crystal & symmetry & functional & E_form [eV per atom] \\
\hline
YTiSi & P4/nmm, No. 129 & r2SCAN & -0.74 \\
HgIBr & I212121, No. 24 & r²SCAN+rVV10 & -0.41 \\
NaSbS2 & R-3m, No. 166 & PBEsol & -0.68 \\
Ag3TeI & Cc, No. 9 & r²SCAN+rVV10 & -0.12 \\
LiLuTe2 & R-3m, No. 166 & r²SCAN+rVV10 & -1.45 \\
LaSnH & P4/nmm, No. 129 & r2SCAN & -0.54 \\
calcite-type InBO3 & R-3c, No. 167 & HSE06 & -2.14 \\
NbO2(ClO2) & Cc & r²SCAN+rVV10 & -1.54 \\
CaPtGe & P63/mmc & PBEsol & -0.85 \\
ThRh2B2 & I4/mmm, No. 139 & r2SCAN & -0.70 \\
Hf3ZrP4 & P3m1, No. 156 & r2SCAN & -1.47 \\
LaPb2Sn2 & C2/m, No. 12 & r²SCAN+rVV10 & -0.36 \\
CaY2Al2 & Cmmm, No. 65 & r2SCAN & -0.31 \\
RaHgTeS & Cmc21 & vdW-DF-cx & -1.09 \\
NaSn2As2 & R-3m, No. 166 & r2SCAN & -0.31 \\
Cs2SnSb2 & Ibam, No. 72 & r²SCAN+rVV10 & -0.52 \\